Crystal & Space group & Case & Functional & Remark & Electron affinity [eV] \\
\hline
BeO₄Zn₃ & No. 31 & (110) slab, terminated by BeO over ZnO, from the bulk band edges & r²SCAN & - & 4.36 \\
half-Heusler PtSbY & - & (311) slab, terminated by half a layer of Y over Pt, from the bulk band edges & r²SCAN & - & 3.02 \\
BaGe7P12 & R-3 & (11-20) surface, ending in P over P and BaGe, from the bulk band edges & HSE & - & 3.54 \\
kesterite Ag₂GeS₄Zn & - & (112) slab, terminated by S over 2 S, from the bulk band edges & r²SCAN & - & 4.96 \\
Fe₃F₈·2H₂O & No. 2 & (111) slab, terminated by 2 H over O, half a layer of F and F, from the bulk band edges & r²SCAN+U & - & 4.82 \\
Ca2InNbO6 & P21/c & (001) surface, ending in 2 O over InNb, from the bulk band edges & r²SCAN & - & 2.60 \\
Rb₂Ni(H₂P₂O₇)₂·2H₂O & No. 2 & (100) slab, terminated by O over H, from the bulk band edges & r²SCAN+U & - & 1.64 \\
GdAgSe2 & I41md & (100) surface, ending in GdAgSe2 over GdAgSe2, from the bulk band edges & HSE & - & 2.98 \\
In3GaP4 & P-43m & (210) surface, ending in P over InGa, from the bulk band edges & r²SCAN & - & 3.92 \\
K₄Na₂O₁₅Si₆ & No. 15 & (101̄) slab, terminated by Na over O, from the bulk band edges & HSE & - & -0.89 \\
BiDyNi & No. 216 & (100) slab, terminated by Ni over DyBi, from the bulk band edges & HSE & 4f levels left out & 3.40 \\
BaY2NiO5 & Immm & (010) surface, ending in 2 O over BaY2NiO, from the bulk band edges & r²SCAN+U & - & 2.82 \\
BaCa2Si3O9 & P-1 & (100) surface, ending in O over O and O, from the bulk band edges & HSE & - & 0.47 \\
huanghoite (BaC₂CeFO₆) & - & (0001) slab, terminated by half a layer of Ba over F, from the bulk band edges & HSE & - & -0.97 \\
BaLa₂Te₄ & No. 63 & (001) slab, terminated by half a layer of BaTe over Te, from the bulk band edges & r²SCAN+rVV10 & - & 4.27 \\
half-Heusler PtSbSc & No. 216 & (311) slab, terminated by half a layer of Sc over Sb, from the bulk band edges & HSE & - & 2.61 \\